Calculated properties

cubic Ce3Pt3Bi4 (I-43d, cubic) by r²SCAN+rVV10 → electric field gradient V_zz at Pt -4.42 ×10²¹ V/m², Pt quadrupolar asymmetry parameter η_Q 0.33
monoclinic Cu6Au2Ge (P2/m, monoclinic) by r²SCAN → electric field gradient V_zz at Au -7.97 ×10²¹ V/m², Au quadrupolar asymmetry parameter η_Q 0.42, magnitude of the Au quadrupole coupling constant 105 MHz, highest NQR transition frequency for Au 54.2 MHz
orthorhombic CsAuUTe3 (Cmcm, orthorhombic) by r²SCAN+rVV10 → electric field gradient V_zz at Au -5.00 ×10²¹ V/m², Au quadrupolar asymmetry parameter η_Q 0.15
SrIrSn (C2/m) by r²SCAN → electric field gradient V_zz at Ir 26.3 ×10²¹ V/m², Ir quadrupolar asymmetry parameter η_Q 0.24
C11H8Br3HgN3O (C2/m) by r²SCAN+rVV10 → electric field gradient V_zz at Hg -40.4 ×10²¹ V/m², Hg quadrupolar asymmetry parameter η_Q 0.96, magnitude of the Hg quadrupole coupling constant 378 MHz, highest NQR transition frequency for Hg 216 MHz, O quadrupolar asymmetry parameter η_Q 0.08
tetragonal BaRhPtSn2 (P4/nmm, tetragonal) by r²SCAN → electric field gradient V_zz at Pt -5.71 ×10²¹ V/m², Pt quadrupolar asymmetry parameter η_Q 0.00
monoclinic Ca2Au2Sn3 (C2/m, monoclinic) by r²SCAN → electric field gradient V_zz at Au 2.02 ×10²¹ V/m², Au quadrupolar asymmetry parameter η_Q 0.95
tetragonal TiTaPdAu (P4mm, tetragonal) by r²SCAN → electric field gradient V_zz at Au -20.3 ×10²¹ V/m², Au quadrupolar asymmetry parameter η_Q 0.00, magnitude of the Au quadrupole coupling constant 269 MHz, highest NQR transition frequency for Au 134 MHz
tetragonal Hf3Mn2Pt (P4/mmm, tetragonal) by r²SCAN → electric field gradient V_zz at Pt -27.3 ×10²¹ V/m², Pt quadrupolar asymmetry parameter η_Q 0.00
tetragonal La4PdZn (P4/mcc, tetragonal) by r²SCAN → electric field gradient V_zz at La 10.6 ×10²¹ V/m², La quadrupolar asymmetry parameter η_Q 0.78, magnitude of the La quadrupole coupling constant 52.9 MHz, highest NQR transition frequency for La 10.6 MHz
MgHfPt6 (P4/mmm) by r²SCAN → electric field gradient V_zz at Hf -2.13 ×10²¹ V/m²
triclinic Pd2Au2Zn5 (P-1, triclinic) by r²SCAN → electric field gradient V_zz at Pd -1.36 ×10²¹ V/m², electric field gradient V_zz at Au -6.43 ×10²¹ V/m², Au quadrupolar asymmetry parameter η_Q 0.42
tetragonal CeFeRhSi2 (I-4m2, tetragonal) by r²SCAN → electric field gradient V_zz at Fe 0.69 ×10²¹ V/m², Fe quadrupolar asymmetry parameter η_Q 0.38, electric field gradient V_zz at Rh -0.43 ×10²¹ V/m², Rh quadrupolar asymmetry parameter η_Q 0.56, electric field gradient V_zz at Si 2.46 ×10²¹ V/m², Si quadrupolar asymmetry parameter η_Q 0.35
hexagonal Cs6OsP4 (P6_3mc, hexagonal) by r²SCAN+rVV10 → electric field gradient V_zz at Os -1.15 ×10²¹ V/m², Os quadrupolar asymmetry parameter η_Q 0.73, magnitude of the Os quadrupole coupling constant 23.8 MHz, highest NQR transition frequency for Os 12.9 MHz
trigonal Sr2IrZn6 (P-3m1, trigonal) by r²SCAN → electric field gradient V_zz at Ir -1.49 ×10²¹ V/m², Ir quadrupolar asymmetry parameter η_Q 0.00
tetragonal Nb5Au4Si4 (I4/m, tetragonal) by r²SCAN → electric field gradient V_zz at Au -8.23 ×10²¹ V/m², Au quadrupolar asymmetry parameter η_Q 0.04, magnitude of the Au quadrupole coupling constant 109 MHz, highest NQR transition frequency for Au 54.4 MHz, Si quadrupolar asymmetry parameter η_Q 0.73
orthorhombic Ta6W5Ir (Immm, orthorhombic) by r²SCAN → electric field gradient V_zz at Ir 3.08 ×10²¹ V/m², Ir quadrupolar asymmetry parameter η_Q 0.08, magnitude of the Ir quadrupole coupling constant 60.7 MHz, highest NQR transition frequency for Ir 30.4 MHz
tetragonal BaRhPtIn2 (P4/nmm, tetragonal) by r²SCAN → electric field gradient V_zz at Pt -11.2 ×10²¹ V/m², Pt quadrupolar asymmetry parameter η_Q 0.00
monoclinic Cs3KAu2Sb2 (Pm, monoclinic) by r²SCAN+rVV10 → electric field gradient V_zz at Au -51.6 ×10²¹ V/m², Au quadrupolar asymmetry parameter η_Q 0.13
CsHgPaBr6 (P-31c) by r²SCAN+rVV10 → electric field gradient V_zz at Hg 3.02 ×10²¹ V/m², Hg quadrupolar asymmetry parameter η_Q 0.00
Mg6IrPd5 (Cmmm) by r²SCAN → electric field gradient V_zz at Ir -1.85 ×10²¹ V/m², Ir quadrupolar asymmetry parameter η_Q 0.33, magnitude of the Ir quadrupole coupling constant 36.5 MHz, highest NQR transition frequency for Ir 18.6 MHz
CoRh2IrO8 (P2/m) by r²SCAN+U → electric field gradient V_zz at Co -1.92 ×10²¹ V/m², Co quadrupolar asymmetry parameter η_Q 0.25, magnitude of the Co quadrupole coupling constant 19.5 MHz, highest NQR transition frequency for Co 4.16 MHz
tetragonal V2FeCoIr2Al2 (P-4m2, tetragonal) by r²SCAN → electric field gradient V_zz at Co -0.02 ×10²¹ V/m²
orthorhombic Mg3Ir2Cu (Cmmm, orthorhombic) by r²SCAN → electric field gradient V_zz at Ir -4.78 ×10²¹ V/m², Ir quadrupolar asymmetry parameter η_Q 0.24, magnitude of the Ir quadrupole coupling constant 94.4 MHz, highest NQR transition frequency for Ir 47.6 MHz